Computed values

We ran r2SCAN on the (102) facet of luzonite Cu<sub>3</sub>AsS<sub>4</sub> (Cu<sub>3</sub>AsS<sub>4</sub> termination above Cu<sub>3</sub>AsS<sub>4</sub>) and found that its tensile surface stress averaged over directions is 0.4 N/m. When TaNb<sub>4</sub>C<sub>5</sub> (Immm) is calculated with r2SCAN, the volume is 11.2 Å³/atom. We ran r2SCAN with HSE06 band edges on interstitial O in TiSnO4 (Cm) (remark: further charges may be stable) and found that its transition level above valence band (0/-2) is 2.37 eV and its transition level below conduction band (0/-2) is 1.30 eV. We ran r2SCAN on the (10-11) facet of Zr<sub>5</sub>C<sub>4</sub>N (R-3m) (N termination above Zr) and found that its work function is 3.83 eV. When interstitial Fe (Fe<sub>i</sub>) in InSb-I (growth conditions most conducive to defect formation) is calculated with r2SCAN+rVV10 with HSE06 band edges (remark: further charges may be stable), the formation energy with Fermi level in mid gap is 2.07 eV. We ran r2SCAN with HSE06 band edges on a missing As atom (V<sub>As</sub>) in Ba<sub>3</sub>(BO<sub>3</sub>)As (P6<sub>3</sub>/mmc) (remark: further charges may be stable) and found that its zero phonon line (electron capture at charge +2) is 1.45 eV, its relaxation energy (electron capture at charge +2) is 0.45 eV, its mean phonon energy (electron capture at charge +2) is 29 meV, its lower bound on the Huang Rhys factor (electron capture at charge +2) is 15.3, its classical barrier to nonradiative capture (electron capture at charge +2) is 0.56 eV and its emission peak if radiative (electron capture at charge +2) is 1.00 eV. When TaIrTe<sub>4</sub> (Cm) is calculated with r2SCAN+rVV10, the states at Fermi level with spin-orbit coupling is 0.09 per eV per atom. When the (111) facet of rock-salt HoSe (Fm-3m) (half a plane of Se termination above Ho) is calculated with r2SCAN, the tensile surface stress averaged over directions is 1.5 N/m. We ran r2SCAN on the (10-10) facet of Laves phase U<sub>2</sub>Fe<sub>3</sub>Ge (half a plane of Ge termination above 2 Fe) and found that its moment within spheres of topmost atoms (Fe) is 2.55 μB and its moment within spheres of topmost atoms (U) is 2.40 μB. We ran HSE06 on O on the P site (O<sub>P</sub>) in InSiP<sub>3</sub> (Pnma) (Wyck. 4c, x/a = 0.13, y/b = 0.25, z/c = 0.1) and found that its transition level above valence band (+1/0) is 0.49 eV and its transition level below conduction band (+1/0) is 0.01 eV. When interstitial H in MgCd2Se2S (Cmc21) is calculated with HSE06, the transition level above valence band (+1/-1) is 2.05 eV and the transition level below conduction band (+1/-1) is 0.42 eV. We ran r2SCAN with HSE06 band edges on the Sn self-interstitial (Sn<sub>i</sub>) in Sr<sub>2</sub>Sn (Pnma) (growth conditions most conducive to defect formation) and found that its formation energy with Fermi level in mid gap is 1.85 eV. When gallium dissolved at low concentration in C54 TiGe<sub>2</sub> (Fddd) is calculated with r2SCAN (remark: it replaces Ge), the heat of solution at saturation is 0.06 eV and the change of volume is 0.7 Å³ per solute atom. We ran r2SCAN+rVV10 on the (11-2) facet of La<sub>6</sub>SiSe<sub>3</sub>S<sub>2</sub> (C2/m) (La<sub>6</sub>SiSe<sub>3</sub>S<sub>2</sub> termination above La<sub>6</sub>SiSe<sub>3</sub>S<sub>2</sub>) and found that its tensile surface stress averaged over directions is 1.0 N/m. We ran HSE06 on Ga on Ca's site in Ca3Ga2N4 (C2/c) (site 4e at 0 0.1 0.25) and found that its transition level above valence band (+1/0) is 2.15 eV, its transition level below conduction band (+1/0) is 1.03 eV, its transition level above valence band (0/-1) is 2.17 eV and its transition level below conduction band (0/-1) is 1.01 eV. When As on the Si site next to a missing O atom (As<sub>Si</sub>–V<sub>O</sub>) in alpha-quartz SiO<sub>2</sub> (P3<sub>2</sub>21) is calculated with HSE06 (remark: the host may rearrange around As_Si–v_O(+2); As_Si–v_O(+2) may not be converged), the binding energy (positive if they attract) (Fermi level at the valence band's top) is -1.67 eV. We ran HSE06 on B on the Si site next to interstitial F (B<sub>Si</sub>–F<sub>i</sub>) in zinc-blende SiGe (ordered alloy) (remark: B_Si–F_i can rearrange into a lower defect; shallow levels aren't counted) and found that its lowest stable charge is -2 e. When a neutral missing Fe atom (V<sub>Fe</sub>) in Fe<sub>11</sub>Si<sub>5</sub> (Pm-3m) (3c site (0, 0.5, 0.5), under Fe-rich conditions) is calculated with r2SCAN, the formation energy is 0.38 eV. We ran DD-RSH-CAM on P on the S site (P<sub>S</sub>) in AsS (Pbcn) (8d site (0.12, 0.07, 0.67)) and found that its transition level above valence band (+1/-1) is 0.26 eV and its transition level below conduction band (+1/-1) is 1.01 eV. We ran r2SCAN with HSE06 band edges on a missing Y atom (V<sub>Y</sub>) in CaY<sub>2</sub>S<sub>4</sub> (Pnma) (Wyck. 4c, x/a = 0.39, y/b = 0.25, z/c = 0.92) (remark: further charges may be stable) and found that its unpaired electrons (charge +3) is 0.00, its unpaired electrons (charge +2) is 1, its unpaired electrons (charge +1) is 0.00, its unpaired electrons (charge -1) is 0.00, its unpaired electrons (charge -2) is 1 and its unpaired electrons (charge -3) is 0.00. When the (100) facet of La<sub>2</sub>Pd<sub>2</sub>Bi (P4/mbm) (half a plane of Bi termination above Pd) is calculated with r2SCAN+rVV10, the tensile surface stress averaged over directions is 1.3 N/m. When a Cd antisite on the Ge site (Cd<sub>Ge</sub>) in β-NaFeO2-type CdGeN<sub>2</sub> is calculated with r2SCAN with HSE06 band edges (remark: further charges may be stable), the unpaired electrons (charge 0) is 2, the unpaired electrons (charge -1) is 1 and the unpaired electrons (charge -2) is 0.00. We ran r2SCAN on the (101) facet of stannite CuZn<sub>2</sub>GaSe<sub>4</sub> (half a plane of Cu termination above Se) and found that its outer atoms move out from slab middle (Cu) is -0.94 Å. We ran r2SCAN with HSE06 band edges on O on the N site (O<sub>N</sub>) in Ca(N<sub>3</sub>)<sub>2</sub> (Fddd) (Wyckoff site 32h, x = 0.03, y = 0.31, z = 1.0, in equilibrium with the competing phases the compound would decompose into) and found that its formation energy with Fermi level at valence band top (charge +1) is 2.05 eV, its formation energy with Fermi level at valence band top (charge 0) is 3.85 eV, its formation energy with Fermi level at valence band top (charge -1) is 6.40 eV and its formation energy with Fermi level at valence band top (charge -2) is 11.45 eV.